the gas-phase dissociative ionization e⁻ + SiMe2(OEt) → SiMe2⁺ + OEt + 2 e⁻ by ωB97M-V//ωB97X-D3(BJ) (remark: not checked against measurements; a structure keeps a stray imaginary mode) -> thermodynamic energy threshold E<sub>thr</sub> at 0 K 11.31 eV
gas-phase ion-pair formation e⁻ + SnCl3(NHtBu) → SnCl2(NHtBu)⁺ + Cl⁻ + e⁻ by r²SCAN-D4//ωB97X-D3(BJ) (remark: not checked against measurements) -> thermodynamic energy threshold E<sub>thr</sub> at 0 K 7.65 eV
dissociative electron attachment to gas-phase SnBrI<sub>3</sub> yielding SnBrI<sub>2</sub>⁻ + I by PBE0-D3(BJ)//ωB97X-D3(BJ) (remark: not checked against measurements) -> thermodynamic energy threshold E<sub>thr</sub> at 0 K -1.55 eV
the gas-phase dissociative electron attachment e⁻ + Si(iPr)F3 → SiF3 + iPr⁻ by ωB97M-V//ωB97X-D3(BJ) (remark: not checked against measurements) -> thermodynamic energy threshold E<sub>thr</sub> at 0 K 4.36 eV
the gas-phase dissociative electron attachment e⁻ + IrOBr4 → IrBr4 + O⁻ by PBE0-D3(BJ)//ωB97X-D3(BJ) (remark: not checked against measurements; a ground state's spin is unsure) -> thermodynamic energy threshold E<sub>thr</sub> at 0 K 1.65 eV
gas-phase dissociative ionization e⁻ + SiBr(NMe2)2 → Si(NMe2)2 + Br⁺ + 2 e⁻ by PBE0-D3(BJ)//ωB97X-D3(BJ) (remark: not checked against measurements) -> thermodynamic energy threshold E<sub>thr</sub> at 0 K 14.16 eV
gas-phase EI fragmentation SbHBr + e⁻ → [SbBr]⁺ + H + 2e⁻ by r²SCAN-D4//ωB97X-D3(BJ) (remark: not checked against measurements) -> thermodynamic energy threshold E<sub>thr</sub> at 0 K 10.77 eV
the gas-phase dissociative ionization e⁻ + IrOBr3 → IrBr3 + O⁺ + 2 e⁻ by B2GP-PLYP-D3(BJ)//ωB97X-D3(BJ) (remark: not checked against measurements) -> thermodynamic energy threshold E<sub>thr</sub> at 0 K 18.08 eV
gas-phase dissociative ionization e⁻ + c-C5HF7 → C5HF6 (SMILES F[C]1C(F)=CC(F)(F)C1(F)F) + F⁺ + 2 e⁻, parent molecule: 1,3,3,4,4,5,5-heptafluorocyclopentene by r²SCAN-D4//ωB97X-D3(BJ) -> thermodynamic energy threshold E<sub>thr</sub> at 0 K 21.80 eV
dissociative electron attachment to gas-phase Mn(OH)<sub>2</sub> forming OH⁻ and Mn(OH) by ωB97M-V//ωB97X-D3(BJ) (remark: not checked against measurements) -> thermodynamic energy threshold E<sub>thr</sub> at 0 K 2.69 eV
gas-phase ion-pair formation e⁻ + InMe(NCO) → In(NCO)⁻ + CH3⁺ + e⁻ by B2GP-PLYP-D3(BJ)//ωB97X-D3(BJ) (remark: not checked against measurements) -> thermodynamic energy threshold E<sub>thr</sub> at 0 K 9.73 eV
electron-induced heterolytic cleavage CHF<sub>3</sub> → CHF<sub>2</sub>⁺ + F⁻ in the gas phase by B2GP-PLYP-D3(BJ)//ωB97X-D3(BJ) (remark: not checked against measurements) -> thermodynamic energy threshold E<sub>thr</sub> at 0 K 10.67 eV